Calculated properties

Q: What does the learned potential PET-MAD (on structures that it relaxed and DFT didn't) give for SrGeO3 (Pm-3m) (ion: Cu, by: interstitial)?
A: The Cu interstitial migration barrier (MLIP) is 1.45 eV and the ML-potential 3D percolation barrier for interstitial Cu migration is 1.45 eV.

Task: estimate the the learned potential PET-MAD (on structures that it relaxed and DFT didn't) result for Ba3W2O9 (P63/mmc) (ion: Cu, by: interstitial).
Answer: Cu interstitial migration barrier (MLIP) 1.79 eV